Calculated properties

According to HSE, Te-site Cl (site 1 of 2) in barium indium telluride BaIn2Te4 (Cccm, no. 66) (1 out of 16) has a calculated largest spacing between adjacent energy levels near the Fermi level of 1.576 eV and a calculated HOMO-LUMO gap of 0.000 eV.
At the MVS level, LaPdSi (P213) shows an average DOS within approximately ±0.4 eV of the Fermi level of 0.498 states/eV per atom.
At the GGA-PBEsol level, the neutral Hf self-interstitial in hafnium carbide Hf6C5 (R-3m, no. 166) (33-atom simulation cell, C-rich chemical potentials) shows a formation enthalpy of 4.5 eV.
According to HSEsol, a sheet of scandium indium sulfide ScInS3 (P21/m, no. 11) (number of layers: 1) has a calculated Eg (direct) of 3.050 eV and a directionally averaged hole effective mass (harmonic mean) of 0.440 m_0.
At the r²SCAN level, a neutral Ga monovacancy (next to 4 As) in Ga5As3Sb2 (Cm, no. 8) (30-atom host supercell) shows a calculated largest spacing between adjacent energy levels near the Fermi level of 0.517 eV and a calculated HOMO-LUMO gap of 0.000 eV. In the lab, GaAs0.6Sb0.4 (alloy, F-43m) shows a band gap of 0.95 eV (298 K, E0 transition; flash-evaporated films and bulk samples, optical measurement).
According to SCAN+rVV10, a neutral Y vacancy in YPt6B2 (P6/mmm) (54-atom cell) has an average DOS within approximately ±0.4 eV of the Fermi level of 0.302 states/eV per atom.
According to HLE16, BaSr2CaSb2O (I4mm) has a calculated energy gap of 1.5 eV.
According to BEEF-vdW, Al-site In (site 1 of 2) in Ga3AlN3As (Cm, no. 8) (1 out of 4) has an average DOS within approximately ±0.4 eV of the Fermi level of 0.045 states/eV per atom.
At the r2SCAN+D3(BJ) level, Pt substituting for Mg (site 2 of 2) in Mg2SiO4 (P-3m1) (6.25% Pt) shows a net μ_spin per cell of 2 μ_B and a largest local magnetic moment (spin contribution) of 1.295 μ_B.
According to r²SCAN, Sb-site Te (site 2 of 2) in zinc antimonide Zn3Sb2 (P-1, no. 2) (1 out of 12) has an average DOS within approximately ±0.4 eV of the Fermi level of 0.153 states/eV per atom.
According to MS-B86bl, the (110) surface of LaYCu2 (Fm-3m) (12.4 Å film) has a WF of 2.7 eV.
At the TM level, S-site Te in hafnium sulfide Hf2S (P63/mmc, no. 194) (1 out of 8) (remark: doubtful: it includes the strain energy of another functional's geometry) shows a ΔE_sub of 2.7 eV.
At the r2SCAN+D3(BJ) level, the (010) facet of potassium sodium phosphide KNa2P (Pmmn, no. 59) (12.8 Å thick layer) shows a VBM depth below vacuum of 2.7 eV.
At the HSE level, the (10-10) facet of indium aluminum arsenide In2AlAs3 (P-3m1, no. 164) (6.8 Å thick layer) shows an average DOS within approximately ±0.2 eV of the Fermi level of 0.126 states/eV per atom.
According to SG4, Mg-site Cd in Mg3Y3Cu2Ga intermetallic (P-62m, no. 189) (1 out of 9) has an average DOS within approximately ±0.4 eV of the Fermi level of 0.716 states/eV per atom.
According to BEEF-vdW, TaW2Mo (Fm-3m) has an average DOS within approximately ±0.4 eV of the Fermi level of 0.450 states/eV per atom.